Compound  Symmetry  System  Theory  Remark  Result
BP  F-43m  Ge_B at the (111) CTB, rotation-type twin, total supercell charge +1  HSE06 on r2SCAN geometries (VASP)  not checked against measurements; uncertain by about 0.005 eV from the potential step across the fault  dopant segregation energy at the site closest to the fault plane, taken from the side of the polar fault with the lower dopant energy, negative values meaning segregation is favored -0.080 eV
AlN (wurtzite), Mg content 16.7% and Ta content 8.33% of cation sites  -  (0001) growth plane, +3% biaxial strain, one quasi-random Al36Mg8Ta4N48 simulation cell, free of domain walls  r2SCAN+rVV10  not checked against measurements  piezoelectric coefficient e33 2.72 C/m2; piezoelectric coefficient e31 -0.43 C/m2; piezoelectric coefficient e15 -0.09 C/m2; thin-film piezoelectric stress constant e31,f (clamped) -1.99 C/m2
TiI4/Si(100) adsorption system, bare p(2×2) substrate with buckled dimers  -  0.85 intact molecules per nm²  r2SCAN+rVV10  at best metastable, as a reacted form is lower in r2SCAN+rVV10  total Bader charge summed over the adsorbate atoms, net of nuclear charge -0.49 e; ΔE_vac on adsorption 0.05 eV; absolute Hirshfeld spin moment of the adsorbate 1.02 Bohr magnetons
AlAs  F-43m  stretched along [111], otherwise unconstrained  r2SCAN  -  interatomic distance of the most elongated Al-As neighbor pair at 12.5% strain in tension 2.709 Å; interatomic distance of the most elongated Al-As neighbor pair at 15% strain in tension 2.787 Å; interatomic distance of the most elongated Al-As neighbor pair at 17.5% strain in tension 2.881 Å; interatomic distance of the most elongated Al-As neighbor pair at 18.8% strain in tension 2.932 Å; interatomic distance of the most elongated Al-As neighbor pair at 20% strain in tension 2.987 Å
the reaction CH3CHCH2* → CH2CHCH2* + H* on Al-terminated θ-CuAl2(001)  -  -  RPBE//rev-vdW-DF2  -  activation energy (Ea) relative to the adsorbed reactant state 1.32 eV; apparent activation energy relative to the gas-phase reactant 0.87 eV
baddeleyite (ZrO2)  -  C_i center, charge +1, spin 1/2, about C1 symmetry, nucleus: Zr with 7 O at 2.04 to 2.26 Å, 3.02 Å from the atom with the most spin  PBEsol on HSE06 geometries  this charge is never the stable one  ⁹¹Zr quadrupole coupling constant CQ -15.4 MHz; atomic spin population (Voronoi partitioning) 0.021 electrons
amorphous SiO2 with 4.1 OH per nm²  -  reaction Ru(dmbd)(CO)3 → Ru(dmbd)(CO)2* + CO (Ru(dmbd)(CO)3 = tricarbonyl(2,3-dimethylbutadiene)ruthenium) at a full inhibitor layer of (dimethylamino)trimethylsilane (bound by SiMe3(NMe2) + H* → SiC3H9* + C2H7N; 2.8 per nm²), less one molecule per cell,, 1.45 nm² cell, gas at 10 Pa  transition-state theory on optB88-vdW//r2SCAN+rVV10  not checked against measurements; from a constrained structure, not a true saddle; one patch of a glass that a learned potential made; the constraint may raise the top; the slab has a lower form; the true top may be higher; with estimated vibrations  log10(k/s⁻¹) from the adsorbed state at 250 °C -16.4
TiN  Fm-3m  (5 -1 1)-oriented surface, unreconstructed vicinal with (100) terraces, minimum-energy edge termination in PBEsol with chemical potentials halfway between their limits, least coordinated site 3-coordinate N, 0.5 extra N per repeat compared with bulk and terraces  RPBE on rescaled PBEsol geometries  not checked against measurements  surface energy per unit area (chemical potentials midway between the pure elements' limits) 1.61 J m-2
an isolated pair of neutral La and Os atoms  -  lowest electronic state found, relative to the separate atoms  scalar-relativistic LDA  not checked against measurements  interaction energy at a separation of 0.4 Å 8926.6 eV; interaction energy at a separation of 0.45 Å 6204.5 eV; interaction energy at a separation of 0.5 Å 4461.6 eV; interaction energy at a separation of 0.6 Å 2448.8 eV; interaction energy at a separation of 0.7 Å 1395.7 eV; interaction energy at a separation of 0.8 Å 826.3 eV
Pt_3 cluster on Ru(0001) with a 1/4 ML (2×2) O overlayer in hcp hollow sites  -  best structure from the search, no reaction with the substrate  r2SCAN+rVV10  this method missed its lab check; rests on an intact structure that is metastable against reacting with the surface; the program warned about an electronic state; the slab's magnetism may be an artefact  E_(N−1) + E1 − EN (adsorbed clusters and isolated adatom) 0.72 eV
zinc blende Ge0.5Si0.5  F-43m  Zr_Ge center, ordered approximant, charge state 0, Zr in its relaxed off-site position  HSE06 (partly with r2SCAN force constants) + T-matrix and Boltzmann transport  the same calculation in r2SCAN missed its lab check; from a small supercell, whose images affect the defect strongly; the real, disordered material conducts heat much less well  lattice contribution to the thermal conductivity at 300 K with 1 × 10¹⁷ defects per cm³ 132 W/m·K; kL (300 K, defect conc. 1e18 cm⁻³) 126 W/m·K; lattice thermal conductivity κl (300 K, 1e19 defects/cm³) 95.4 W/m·K; lattice heat conductivity for 1 × 10²⁰ defects per cubic centimetre at 300 K 43.3 W/m·K; phononic thermal conductivity at 300 K with 1 × 10²¹ defects per cubic centimetre 14.6 W/m·K
amorphous In-Zn mixed oxide with a molar In-to-Zn ratio of 5:1  -  O atom (bonded to 3 In; 3.11 Å from the defect) at an O vacancy holding one H (charge +1; as H on metal; the missing O was bonded to 3 In; nearest metals In at 2.1 Å, In at 2.3 Å, In at 2.5 Å, In at 3.1 Å and In at 3.2 Å)  r2SCAN  such values missed their lab check; a learned potential made the glass  ¹⁷O C_Q 8.06 MHz; quadrupole asymmetry parameter η 0.31
Ge  Fd-3m  recoiling Ge atom, bonded to 4 Ge, 144-atom cell at 0 K, kicked along [-1 -0.52 -0.09], 43° from pointing at a bonded neighbour, on a line that passes 1.2 Å from the Ge atom 3.8 Å ahead, one trajectory after a recoil of 17.2 eV  RPBE on r2SCAN geometries  not checked against measurements  stored energy of the relaxed damage 4.58 eV
β-Si3N4  -  P_N center, +2 charge state, on the 3-fold coordinated N site (N–Si = 1.73 Å)  r2SCAN  -  Bader atomic charge at a single N site (distance to defect centre: 3.3 Å) -2.29 e
wurtzite BeO with Zn on 50% of the cation sites  -  stress-free, one quasi-random Be24Zn24O48 cell, single domain  HSE06  not checked against measurements  elastic constant C11 275 GPa; elastic constant C12 124 GPa; elastic constant C13 110 GPa; elastic constant C33 291 GPa; elastic constant C44 72 GPa
unpassivated a-Al2O3 slab without adsorbates  -  MoO2Cl2 adsorbed on a full inhibitor layer of (dimethylamino)trimethylsilane (bound by SiMe3(NMe2) → SiC4H12N* + CH3*; 0.9 per nm²), supercell area 1.11 nm², p_gas = 10 Pa  transition-state theory on optB88-vdW//r2SCAN+rVV10  not checked against measurements; one patch of a glass that a learned potential made; with estimated vibrations  log10 θeq of the intact molecule at 400 °C, neglecting reactions -2.0